DFT results

unpassivated β-Si3N4 (10-10) surface, etch step *NH + HCl(g) → Cl (on 1 Si) + *NH-H (HCl splitting its H-Cl bond; once the site has reacted with 1 HCl), in-plane cell area of 1.32 nm² | HSE06-D3(BJ)//r²SCAN+rVV10 | calculated gap of the thin slab with its surface states (before the step): 2.95 eV | highest occupied level of the slab (before the step, relative to vacuum): -5.82 eV | lowest unoccupied level of the slab (before the step, relative to vacuum): -2.87 eV
H/Si(111) at a coverage of one H on every top-layer Si atom, etch step (*Si)Si(OH)3 + H(g) → *Si• + SiH(OH)3(g) (H• breaking the last Si-Si back bond), in-plane cell area of 1.15 nm² | HSE06-D3(BJ)//r²SCAN+rVV10 (remark: its k-points omit Γ, so the gap may be too wide) | calculated gap of the thin slab with its surface states (before the step): 1.85 eV | highest occupied level of the slab (before the step, relative to vacuum): -5.28 eV | lowest unoccupied level of the slab (before the step, relative to vacuum): -3.43 eV | calculated gap of the thin slab with its surface states (after the step, with any gaseous product gone): 1.51 eV | highest occupied level of the slab (after the step, with any gaseous product gone, relative to vacuum): -5.30 eV | lowest unoccupied level of the slab (after the step, with any gaseous product gone, relative to vacuum): -3.79 eV
hydroxylated α-Al2O3 (0001) with a bridging OH density of 15.3 nm⁻², reaction O-H* + SiH3Me → O-SiH2Me* + H2 (first ligand exchange), simulation cell of area 1.37 nm² | HSE06-D3(BJ)//r²SCAN+rVV10 | calculated gap of the thin slab with its surface states (before the step): 5.65 eV | highest occupied level of the slab (before the step, relative to vacuum): -6.32 eV | lowest unoccupied level of the slab (before the step, relative to vacuum): -0.67 eV | calculated gap of the thin slab with its surface states (after the step, with any gaseous product gone): 5.76 eV | highest occupied level of the slab (after the step, with any gaseous product gone, relative to vacuum): -6.45 eV | lowest unoccupied level of the slab (after the step, with any gaseous product gone, relative to vacuum): -0.69 eV
monoclinic HfO2(001) bearing 7.6 bridging OH per nm² (hydroxylated), reaction O-H* + (O)2SiCl2* → (O)3SiCl* + HCl (later ligand exchange; following O-H* + SiCl4 → O-SiCl3* + HCl and then O-H* + O-SiCl3* → (O)2SiCl2* + HCl; the grafted Si is bonded to three O of the surface), simulation cell of area 1.06 nm² | HSE06-D3(BJ)//r²SCAN+rVV10 | calculated gap of the thin slab with its surface states (before the step): 5.59 eV | highest occupied level of the slab (before the step, relative to vacuum): -8.12 eV | lowest unoccupied level of the slab (before the step, relative to vacuum): -2.53 eV | calculated gap of the thin slab with its surface states (after the step, with any gaseous product gone): 5.47 eV | highest occupied level of the slab (after the step, with any gaseous product gone, relative to vacuum): -7.72 eV | lowest unoccupied level of the slab (after the step, with any gaseous product gone, relative to vacuum): -2.25 eV
4H-SiC(000-1) surface with each topmost C atom terminated by one H atom, etch step (*Si)CH3 + H(g) → *Si• + CH4(g) (H• breaking the last C-Si back bond, from the C side; once the site has reacted with 2 H2), in-plane cell area of 0.98 nm² | r²SCAN+rVV10 (remark: on the hexagonally stacked one of this polytype's two terraces) | calculated gap of the thin slab with its surface states (before the step): 2.88 eV | calculated gap of the thin slab with its surface states (at the transition state): 1.69 eV
amorphous Ta2O5 with 4.7 OH per nm², reaction O-H* + Hf(NEtMe)4 → O-Hf(NEtMe)3* + HNEtMe (first ligand exchange), 1.27 nm² cell | r²SCAN+rVV10 (remark: one patch of a glass that a learned potential made) | calculated gap of the thin slab with its surface states (before the step): 3.73 eV | calculated gap of the thin slab with its surface states (after the step, with any gaseous product gone): 1.40 eV
hydroxylated α-cristobalite SiO2(101) (single silanols, 4.9 OH/nm²), reaction O-Sn(NMe2)3* + N2H4 → O-Sn(NMe2)2(NHNH2)* + HNMe2 (co-reactant's ligand exchange; following O-H* + Sn(NMe2)4 → O-Sn(NMe2)3* + HNMe2; the grafted Sn is bonded to one O of the surface), simulation cell of area 1.63 nm² | HSE06-D3(BJ)//r²SCAN+rVV10 | calculated gap of the thin slab with its surface states (before the step): 4.55 eV | highest occupied level of the slab (before the step, relative to vacuum): -5.78 eV | lowest unoccupied level of the slab (before the step, relative to vacuum): -1.24 eV | calculated gap of the thin slab with its surface states (after the step, with any gaseous product gone): 4.51 eV | highest occupied level of the slab (after the step, with any gaseous product gone, relative to vacuum): -6.06 eV | lowest unoccupied level of the slab (after the step, with any gaseous product gone, relative to vacuum): -1.55 eV
H-covered Si0.5Ge0.5(100) surface (2×1, 1 H on each dimer atom), etch step (*Ge)(*Si)(*SiH)Ge(OH) + H2O(g) + H2O(g) → (*Si)(*SiH)Ge(OH)2 + *GeH + H2O(g) (H2O breaking the Ge-Ge back bond, with a second H2O as the proton's relay), bond cleavage at the Ge initially bound to O (1.81 Å), Si (2.40 Å), Si (2.47 Å) and Ge (2.45 Å), the broken bond being 2.45 Å long, 1.22 nm² cell | HSE06-D3(BJ)//r²SCAN+rVV10 (remark: its k-points omit Γ, so the gap may be too wide; one random arrangement of the alloy) | calculated gap of the thin slab with its surface states (before the step): 2.04 eV | highest occupied level of the slab (before the step, relative to vacuum): -5.28 eV | lowest unoccupied level of the slab (before the step, relative to vacuum): -3.24 eV | calculated gap of the thin slab with its surface states (at the transition state): 1.93 eV | calculated gap of the thin slab with its surface states (after the step, with any gaseous product gone): 2.15 eV | highest occupied level of the slab (after the step, with any gaseous product gone, relative to vacuum): -5.43 eV
hydroxylated bixbyite In2O3(111), with 3.4 bridging OH per nm², reaction O-H* + SiH2Cl2 → O-SiH2Cl* + HCl (first ligand exchange), 1.78 nm² cell | HSE06-D3(BJ)//r²SCAN+rVV10 (remark: other bonds change too) | calculated gap of the thin slab with its surface states (after the step, with any gaseous product gone): 2.72 eV | highest occupied level of the slab (after the step, with any gaseous product gone, relative to vacuum): -6.71 eV | lowest unoccupied level of the slab (after the step, with any gaseous product gone, relative to vacuum): -3.99 eV
Si2N2O (amorphous, surface groups per nm²: 1.7 NH2, 3.4 OH, 3.4 NH), etch step (*NH)2(*O)Si(OH) + H2O(g) + H2O(g) → (*NH)2Si(OH)2 + *OH + H2O(g) (H2O breaking the Si-O back bond, with a second H2O as the proton's relay), at the silicon atom that originally has 1.62 and 1.66 Å Si-O bonds and 1.70 and 1.73 Å Si-N bonds, losing the 1.66 Å bond, 1.18 nm² per cell | HSE06-D3(BJ)//r²SCAN+rVV10 (remark: its edge-sharing tetrahedra may be unusually reactive; one patch of a glass that a learned potential made; one site of one small amorphous model; the surface is metastable, as it has a lower form) | calculated gap of the thin slab with its surface states (after the step, with any gaseous product gone): 5.18 eV | highest occupied level of the slab (after the step, with any gaseous product gone, relative to vacuum): -6.61 eV | lowest unoccupied level of the slab (after the step, with any gaseous product gone, relative to vacuum): -1.43 eV
hydroxylated m-ZrO2(-111) with 2.3 terminal OH, 2.3 bridging OH and 2.3 H2O per nm², reaction O-H* + Si2Cl6 → O-Si(SiCl3)Cl2* + HCl (first ligand exchange; SiCl3 = trichlorosilyl), simulation cell of area 1.33 nm² | HSE06-D3(BJ)//r²SCAN+rVV10 | calculated gap of the thin slab with its surface states (before the step): 5.58 eV | highest occupied level of the slab (before the step, relative to vacuum): -7.37 eV | lowest unoccupied level of the slab (before the step, relative to vacuum): -1.79 eV
dimerized Ge(100)-(2×1) with one terminal Ge-H bond per dimer atom, etch step F2(g) → F (on a further Ge) + F (on the site's own Ge), with none of the surface's bonds parted, though Ge-Ge is stretched to 3.0 Å (the first reaction of F2 near the Ge-Ge back bond of (*Ge)2GeF2; once the site has reacted with 1 HF), in-plane cell area of 1.28 nm² | HSE06-D3(BJ)//r²SCAN+rVV10 (remark: its electronic state is in doubt; its k-points omit Γ, so the gap may be too wide) | calculated gap of the thin slab with its surface states (with the products adsorbed): 0.29 eV
bare GaAs(110), etch step *GaF + HF(g) → *GaF-F + H (on 1 As) (HF splitting its H-F bond; once the site has reacted with 1 HF), 1.35 nm² cell | HSE06-D3(BJ)//r²SCAN+rVV10 (remark: its k-points omit Γ, so the gap may be too wide; the saddle covers only a later part of the step) | calculated gap of the thin slab with its surface states (at the transition state): 2.08 eV
bare (10-10) surface of wurtzite ZnO, etch step SF4(g) → F (on 2 Zn) + SF3 (on 1 O) (SF4 breaking its S-F bond), in-plane cell area of 1.34 nm² | HSE06-D3(BJ)//r²SCAN+rVV10 (remark: the saddle covers only a later part of the step) | calculated gap of the thin slab with its surface states (at the transition state): 2.56 eV
GaP(110) (clean surface), etch step *GaF2 + F2(g) → *GaF2-F + F (on 1 P), where F is shared with Ga (F2 splitting its F-F bond; once the site has reacted with 2 F2), in-plane cell area of 1.25 nm² | HSE06-D3(BJ)//r²SCAN+rVV10 (remark: a surface atom is also pulled from its site; its k-points omit Γ, so the gap may be too wide) | calculated gap of the thin slab with its surface states (with the products adsorbed): 2.28 eV
pristine (10-10) facet of AlN, reaction PH3(g) → PH2* + H* (dissociative adsorption; PH2 goes to the Al atom and H to the N atom) at two bonded surface atoms (bare Al and bare N), simulation cell of area 1.23 nm² | HSE06-D3(BJ)//r²SCAN+rVV10 (remark: its k-points omit Γ, so the gap may be too wide) | calculated gap of the thin slab with its surface states (before the step): 4.16 eV | highest occupied level of the slab (before the step, relative to vacuum): -6.33 eV | lowest unoccupied level of the slab (before the step, relative to vacuum): -2.16 eV | calculated gap of the thin slab with its surface states (at the transition state): 3.85 eV | calculated gap of the thin slab with its surface states (with the products adsorbed): 3.78 eV